Simulation summary

With r2SCAN, we obtain for Hf(CN2)2 (Pbcn) a volume per atom of 16.1 A^3/atom.
Calculations on La4Ir9B2 (P-3m1) with r2SCAN+rVV10 yield a shear modulus of elasticity of 80 GPa and a Young's modulus of 211 GPa.
Calculations on LaIr4Hg (F-43m) (NSP calculation) with r2SCAN yield a crystal density of 16.84 g/cm3, a cohesive energy of 5.69 eV/atom and a D(E_F) of 1.331 per eV per atom.
With r2SCAN, we obtain for LaTiGe (P4/nmm) a calculated band-gap energy of 0.00 eV.
With r2SCAN, we obtain for VRh4Zn4Ga (Amm2) (remark: the magnetic order is undecided) a total magnetic moment per atom of 0.04 μ_B/atom.
With r2SCAN, we obtain for FeAlCrO4 (P4122) a maximum on-site magnetic moment of 3.39 μ_B, a volume magnetization μ_0M of 0.00 T and an energy gain of the FM state over the most stable alternative spin configuration of -25 meV per magnetic atom.
Calculations on Ir3CdSn4 (Pmn21) with LDA yield a total magnetic moment per atom of 0.00 μ_B/atom.
With r2SCAN+rVV10, we obtain for BaPaReN4 (P4/nmm) a formation energy of -1.17 eV/atom.